Q: What does rev-vdW-DF2 give for the transition state for diffusion of H into the Si-terminated C54-TiSi2(111) surface (axes a < b < c, 1.5 H atoms/nm², between its most stable site on the surface and that up to 2.15 Å deep) (remark: the clean surface is partly reconstructed)?
A: The frozen-host vibration frequency of the hydrogen atom for the softer of its two modes transverse to the path is 1189 1/cm and the higher frequency of the two H modes orthogonal to the reaction coordinate in a rigid host is 1584 1/cm.

Q: What does r²SCAN give for an added hydrogen atom in amorphous Ti60Ni40 (one structural model, energetically preferred site, distances to Ti: 1.85, 1.87, 1.89, 1.89 Å) (remark: a learned potential made the glass)?
A: The frequency of the lowest of three localized H vibrations with the host held fixed is 1136 1/cm, the partial-Hessian vibrational frequency (only the H atom displaced, middle of three modes) is 1279 1/cm and the highest of the three normal-mode frequencies of hydrogen in a rigid host is 1323 1/cm.

Task: estimate the r²SCAN result for an added hydrogen atom in amorphous Ta2N (strongest binding site in one cell, Ta neighbor distances 1.96/1.97/2.02 Å) (remark: a learned potential made the glass).
Answer: frequency of the lowest of three localized H vibrations with the host held fixed 898 1/cm, partial-Hessian vibrational frequency (only the H atom displaced, middle of three modes) 1253 1/cm and highest of the three normal-mode frequencies of hydrogen in a rigid host 1438 1/cm

Q: What does rev-vdW-DF2 give for the transition state for H penetration into the Si-terminated IrSi(011) surface (axes b < a < c, the most weakly bound atom of an adsorbed layer of 10.2 H atoms/nm² (8 per cell), with the others left on the surface, between its most stable site on the surface and that up to 2.15 Å deep)?
A: The frozen-host vibration frequency of the hydrogen atom for the softer of its two modes transverse to the path is 1390 1/cm and the higher frequency of the two H modes orthogonal to the reaction coordinate in a rigid host is 1684 1/cm.

Task: estimate the rev-vdW-DF2 result for the transition state for diffusion of H into the Si-terminated tetragonal MoSi2(112) surface (the most weakly bound atom of an adsorbed layer of 9.7 H atoms/nm² (8 per cell), with the others left on the surface, between its most stable site on the surface and that up to 2.15 Å deep).
Answer: frozen-host vibration frequency of the hydrogen atom for the softer of its two modes transverse to the path 486 1/cm and higher frequency of the two H modes orthogonal to the reaction coordinate in a rigid host 1965 1/cm

Task: estimate the rev-vdW-DF2 result for the TS geometry for migration of atomic hydrogen into the CoSi2(110) surface terminated by both Co and Si (H areal density 1.2 × 10¹⁴ cm⁻², lowest-energy subsurface site no deeper than 2.15 Å ↔ lowest-energy site at 2.15–4.3 Å depth).
Answer: frozen-host vibration frequency of the hydrogen atom for the softer of its two modes transverse to the path 1261 1/cm and higher frequency of the two H modes orthogonal to the reaction coordinate in a rigid host 1398 1/cm

Task: estimate the rev-vdW-DF2 result for subsurface hydrogen occupying an interstitial position in Si-terminated NiSi2(111) (5 H* per cell, areal density 9.8 nm⁻², weakest-binding one moved to its minimum-energy site in the first 2.58 Å under the surface, other H* staying adsorbed).
Answer: frequency ν of the softest of the three localized H modes with the host held fixed 512 1/cm, intermediate frequency among the three frozen-host vibrational modes of the hydrogen atom 886 1/cm and highest of the three H normal-mode frequencies in a rigid host 1196 1/cm

Q: What does rev-vdW-DF2 give for an adsorbed H atom on the Mo(110) surface (H coverage 14.3 atoms/nm² (8 per cell), most weakly bound adatom at its most stable site, the rest staying adsorbed)?
A: The frequency ν of the softest of the three localized H modes with the host held fixed is 797 1/cm, the intermediate frequency among the three frozen-host vibrational modes of the hydrogen atom is 823 1/cm and the highest of the three H normal-mode frequencies in a rigid host is 1240 1/cm.

Task: estimate the rev-vdW-DF2 result for subsurface interstitial H under the Si-terminated MnP-type RhSi(011) surface (axes b < a < c, 1.3 H atoms/nm², most stable site up to 2.15 Å deep).
Answer: frequency ν of the softest of the three localized H modes with the host held fixed 746 1/cm, intermediate frequency among the three frozen-host vibrational modes of the hydrogen atom 831 1/cm and highest of the three H normal-mode frequencies in a rigid host 900 1/cm

Task: estimate the rev-vdW-DF2 result for the transition state for H penetration into the Sc-terminated ScSi(010) surface (axes c < a < b, 1.7 H atoms/nm², between its most stable site on the surface and that up to 2.15 Å deep).
Answer: frozen-host vibration frequency of the hydrogen atom for the softer of its two modes transverse to the path 958 1/cm and higher frequency of the two H modes orthogonal to the reaction coordinate in a rigid host 1736 1/cm

Task: estimate the rev-vdW-DF2 result for the H/Rh(111) penetration TS (the most weakly bound atom of an adsorbed layer of 10.6 H atoms/nm² (6 per cell), with the others left on the surface, between its most stable site up to 2.15 Å deep and that 2.15 to 4.3 Å deep).
Answer: frozen-host vibration frequency of the hydrogen atom for the softer of its two modes transverse to the path 1606 1/cm and higher frequency of the two H modes orthogonal to the reaction coordinate in a rigid host 1622 1/cm

Q: What does r²SCAN give for an extra H atom in amorphous WN (in one cell, at the most stable site, with nearby atoms N 1.03, N 2.33, N 2.40 Å away) (remark: a learned potential made the glass)?
A: The frequency of the lowest of three localized H vibrations with the host held fixed is 800 1/cm, the partial-Hessian vibrational frequency (only the H atom displaced, middle of three modes) is 995 1/cm and the highest of the three normal-mode frequencies of hydrogen in a rigid host is 3265 1/cm.

Task: estimate the rev-vdW-DF2 result for the transition state for H penetration into the Si-terminated Mo3Si(110) surface (H coverage 1.5 atoms/nm², between the most stable surface site and the most stable subsurface site up to 2.15 Å deep).
Answer: frozen-host vibration frequency of the hydrogen atom for the softer of its two modes transverse to the path 1332 1/cm and higher frequency of the two H modes orthogonal to the reaction coordinate in a rigid host 1817 1/cm

Q: What does r²SCAN give for an added hydrogen atom in amorphous Mo2C (in one cell, at the most stable site, with nearby atoms Mo 1.97, Mo 2.01, Mo 2.07, Mo 2.07, Mo 2.08, Mo 2.14 Å away) (remark: a learned potential made the glass)?
A: The frequency of the lowest of three localized H vibrations with the host held fixed is 742 1/cm, the partial-Hessian vibrational frequency (only the H atom displaced, middle of three modes) is 905 1/cm and the highest of the three normal-mode frequencies of hydrogen in a rigid host is 1240 1/cm.

Q: What does rev-vdW-DF2 give for the TS geometry for migration of atomic hydrogen into the NiSi(111) surface terminated by both Ni and Si (axes b < a < c, 1.3 H atoms/nm², between its most stable site up to 2.15 Å deep and that 2.15 to 4.3 Å deep)?
A: The frozen-host vibration frequency of the hydrogen atom for the softer of its two modes transverse to the path is 821 1/cm and the higher frequency of the two H modes orthogonal to the reaction coordinate in a rigid host is 1992 1/cm.

Task: estimate the rev-vdW-DF2 result for atomic hydrogen incorporated interstitially just below the (111)-oriented Cu surface (2.0 H nm⁻², minimum-energy subsurface site no deeper than 2.15 Å).
Answer: frequency ν of the softest of the three localized H modes with the host held fixed 514 1/cm, intermediate frequency among the three frozen-host vibrational modes of the hydrogen atom 804 1/cm and highest of the three H normal-mode frequencies in a rigid host 807 1/cm